{"compound": "orthorhombic Ga3NPSb", "space_group": "No. 44", "method": "LDA", "formation energy from the elements [eV atom⁻¹]": -0.1}
{"compound": "tetragonal Mn4RhCo3", "space_group": "No. 139", "system": "(100) surface plane, 4.0 Å thick film", "method": "r2SCAN+rVV10", "surface energy σ [J/m^2]": 2.4}
{"compound": "MnRuIrGe", "space_group": "F-43m", "method": "PBEsol+DMFT", "largest paramagnetic-state d-shell local moment at long times [Bohr magnetons]": 3.618, "largest unscreened (instantaneous) d-shell local moment [Bohr magnetons]": 3.771}
{"compound": "orthorhombic ordered In0.5Al0.5As0.5Sb0.5", "space_group": "No. 31", "system": "(110) surface plane, 15.0 Å thick film", "method": "N12-SX", "electron affinity (EA) [eV]": 3.5}
{"compound": "hexagonal Ta3W2N5", "space_group": "No. 187", "system": "neutral Ta antisite on the W site, 40 atoms per supercell", "method": "HISS", "DOS within ~0.4 eV of E_F [states/eV per atom]": 0.278}
{"compound": "monoclinic ordered Ga0.25Al0.75P0.5Sb0.5", "space_group": "No. 8", "method": "TM", "formation energy from the elements [eV atom⁻¹]": -0.2}
{"compound": "orthorhombic LaY3In2", "space_group": "No. 26", "system": "(110) surface plane, 4.7 Å thick film", "method": "HSE12", "remark": "doubtful: it includes the strain energy of another functional's geometry", "surface energy σ [J/m^2]": 1.1}
{"compound": "monoclinic Gd2ZnO4", "space_group": "No. 12", "system": "Ag substituting for Zn, sublattice concentration 1/4", "method": "PBEsol", "energy of substitution [eV]": 3.0}
{"compound": "monoclinic FePdTe4", "space_group": "No. 10", "method": "HSE06", "largest atomic spin magnetic moment [Bohr magnetons]": 1.598}
{"compound": "tetragonal Mg2AuIn", "space_group": "No. 123", "system": "neutral vacant Mg site, pure-element reservoirs, 32-atom supercell", "method": "optB88-vdW", "remark": "doubtful: it includes the strain energy of another functional's geometry", "formation energy [eV]": 1.0}
{"compound": "tetragonal La3Zn2", "space_group": "No. 139", "system": "(101) surface plane, 11.0 Å thick film", "method": "r2SCAN+SOC", "electron work function [eV]": 3.2}
{"compound": "monoclinic KTlS3", "space_group": "No. 9", "system": "Se substituting for S (next to 2 S), sublattice concentration 1/24", "method": "DD-PBE0", "calculated largest gap near E_F [eV]": 2.050, "calculated HOMO-LUMO gap [eV]": 2.050}
{"compound": "monoclinic In2GaTe3", "space_group": "No. 12", "system": "(100) surface plane, 6.4 Å thick film", "method": "r2SCAN", "DOS within ~0.2 eV of E_F [states/eV per atom]": 0.382}
{"compound": "Mg4Ag5Bi", "space_group": "P4/mmm", "system": "Sn substituting for Bi, 1 in 4", "method": "r2SCAN", "a-axis lattice constant [Å]": 3.376, "lattice parameter c [Å]": 16.83, "doped-site bond distance d_avg, averaged over the 14 nearest neighbours [Å]": 3.262, "ΔV/V (per-atom volumes) [%]": -0.689}
{"compound": "triclinic SrMg9Pd3", "space_group": "No. 2", "system": "neutral vacant Pd site (next to 10 Mg), 26 atoms per supercell", "method": "PBEsol", "DOS within ~0.4 eV of E_F [states/eV per atom]": 0.462}
{"compound": "tetragonal TaCu2Zn3", "space_group": "No. 123", "system": "(110) surface plane, 6.0 Å thick film", "method": "HSE06", "DOS within ~0.2 eV of E_F [states/eV per atom]": 0.493}
{"compound": "monoclinic ordered Ga0.25Al0.75As0.625Sb0.375", "space_group": "No. 8", "system": "neutral Sb antisite on the As site (site 4 of 5), pure-element reservoirs, 48-atom supercell", "method": "HSE06", "remark": "doubtful: it includes the strain energy of another functional's geometry", "formation energy [eV]": 0.6}
{"compound": "orthorhombic NiCu5Al6", "space_group": "No. 65", "method": "HSE06", "DOS within ~0.4 eV of E_F [states/eV per atom]": 0.166}
{"compound": "tetragonal HfZr2CN2", "space_group": "No. 139", "method": "HSE06", "DOS within ~0.4 eV of E_F [states/eV per atom]": 0.208}
{"compound": "ZrNi12", "space_group": "I4/mmm", "method": "HSE06", "DOS within ~0.4 eV of E_F [states/eV per atom]": 0.325, "spin polarisation in the vicinity of the Fermi level [%]": -10.76, "largest atomic spin magnetic moment [Bohr magnetons]": 0.837}
{"compound": "hexagonal Ni2SnSb", "space_group": "No. 187", "system": "(11-20) surface plane, 7.8 Å thick film", "method": "PBEsol", "surface energy σ [J/m^2]": 1.4}
{"compound": "tetragonal IrAlO4", "space_group": "No. 109", "system": "neutral vacant Ir site, 48 atoms per supercell", "method": "r2SCAN", "DOS within ~0.4 eV of E_F [states/eV per atom]": 0.459}
{"compound": "Pb2SnSTe2", "space_group": "P-3m1", "system": "Se substituting for S, 1 in 4", "method": "HISS+SOC", "calculated HOMO-LUMO gap [eV]": 0.053}
{"compound": "monoclinic MgYAg6", "space_group": "No. 12", "method": "EV93", "DOS within ~0.4 eV of E_F [states/eV per atom]": 0.392}
{"compound": "tetragonal ordered CaZn2In0.5Ga1.5", "space_group": "No. 115", "system": "Sn substituting for In, sublattice concentration 1/4", "method": "r2SCAN", "remark": "doubtful", "energy of substitution [eV]": 0.2}
{"compound": "monoclinic Cd7SnS2Se6", "space_group": "No. 8", "system": "neutral vacant Se site (site 6 of 6), pure-element reservoirs, 32-atom supercell", "method": "PET-OMat-S (machine-learned potential)", "formation energy [eV]": 1.7}
{"compound": "hexagonal Y2SnN", "space_group": "No. 194", "system": "O substituting for N, sublattice concentration 1/8", "method": "MS0", "DOS within ~0.4 eV of E_F [states/eV per atom]": 0.346}
{"compound": "orthorhombic Bi2OSF2", "space_group": "No. 26", "system": "(110) surface plane, 10.3 Å thick film", "method": "vdW-DF3-opt2", "calculated band gap [eV]": 2.3}
{"compound": "stannite Cu2HgSiTe4", "system": "Ni substituting for Cu, sublattice concentration 1/10", "method": "MS1", "remark": "doubtful: it includes the strain energy of another functional's geometry", "energy of substitution [eV]": 0.6}
{"compound": "hexagonal GaAl2P3", "space_group": "No. 186", "system": "neutral vacant Ga site, 36 atoms per supercell", "method": "MVS", "remark": "doubtful: the moment doesn't fit the electron count, so bands are partly filled on this k-mesh", "M_tot per cell [Bohr magnetons]": 1.899, "largest atomic spin magnetic moment [Bohr magnetons]": 0.326}
{"compound": "ilmenite cadmium metastannate", "system": "Ca substituting for Sn, sublattice concentration 1/8", "method": "vdW-DF", "remark": "doubtful: it includes the strain energy of another functional's geometry", "energy of substitution [eV]": 0.0}
{"compound": "rhombohedral Ca2AuO2Br", "space_group": "No. 166", "system": "(11-20) surface plane, 5.7 Å thick film", "method": "MGGAC", "valence band maximum below the vacuum level [eV]": 4.5}